Calculated properties

tetragonal (P42/nmc) Hf₀.₅Zr₀.₅O₂ co-doped with 6.25 at.% La and 6.25 at.% Ta (cation basis), epitaxially strained to the (001) plane of the polar phase at -2% biaxial strain, in its own lowest-energy orientation, single Hf₁₄Zr₁₄La₂Ta₂O₆₄ SQS by r2SCAN+rVV10 → mean Bader charge of Zr 2.69 e